compound  symmetry  theory  result
BaCuZnGa  R3m  DFT (r2SCAN)  maximum ρλ over the transport axes 24.9 ×10⁻¹⁶ Ω m²
Sr3Ga4Si2  C2/m  DFT (r2SCAN)  maximum ρλ over the transport axes 41.0 ×10⁻¹⁶ Ω m²
Pd6InTe2  P-62m  DFT (r2SCAN)  maximum ρλ over the transport axes 25.9 ×10⁻¹⁶ Ω m²
LaMg2Ag2In2  R-3m  DFT (r2SCAN)  maximum ρλ over the transport axes 21.2 ×10⁻¹⁶ Ω m²
FeCo5  C2/m  DFT (r2SCAN)  maximum ρλ over the transport axes 8.20 ×10⁻¹⁶ Ω m²; transport spin polarization Pt 58 %
SrRh2B2  Fddd  DFT (r2SCAN)  maximum ρλ over the transport axes 74.2 ×10⁻¹⁶ Ω m²
CaLa2ScTe4  P2/m  r2SCAN+rVV10  maximum ρλ over the transport axes 22.4 ×10⁻¹⁶ Ω m²
La8Ge3Sb3  C2  r2SCAN+rVV10  maximum ρλ over the transport axes 55.3 ×10⁻¹⁶ Ω m²; transport spin polarization Pt 31 %